DFT results

Within hybrid DFT (HSE06), Be migration by the interstitial mechanism in anatase TiO2 (space group I41/amd) (path: the lowest for long-range travel, charge +2) (remark: not checked against measurements) is found to have a migration energy ΔEm of 1.27 eV, a migration volume (positive if pressure raises the barrier) of 0.3 Å³, a biaxial strain sensitivity of the activation energy for migration, (001) plane, tension positive of -142 meV/%, a minimum strain derivative of the migration barrier over orientations, uniaxial stress along [100] (tensile strain positive) of -82 meV/% and a max. dE_m/dε over orientations (uniaxial stress ∥ [100], tensile ε > 0) of -31 meV/%.
Within RPBE on r2SCAN geometries, K migration by the vacancy mechanism in W2C (space group P-31m) (on W's site, paired with a vacancy of W) (remark: not checked against measurements; activation energies built on it missed their lab check) is found to have a barrier to long-range 3D migration of 4.54 eV and an energy of the highest solute–vacancy exchange transition state above the lowest-energy solute–vacancy pair of 4.54 eV.
Si migration by the vacancy mechanism in NiAl (space group Pm-3m) (starting from Si on Ni's site and a vacancy of Ni, whose lowest pair has Si moved to Al's site) was studied in DFT (r2SCAN) (remark: not checked against measurements; an upper bound; activation energies built on it missed their lab check), where its barrier to long-range 3D migration equals 2.18 eV and its energy of the highest solute–vacancy exchange transition state above the lowest-energy solute–vacancy pair equals 1.18 eV.
Within PBEsol on r2SCAN geometries, interstitial Mn diffusion in TaN (tantalum nitride) (space group #187) (remark: not checked against measurements) is found to have a barrier to migration parallel to the (001) plane of 3.70 eV, an Em (3D), upper bound of 3.70 eV and a transition-state solution energy of Mn, highest saddle, vs. elemental bulk Mn of 11.25 eV.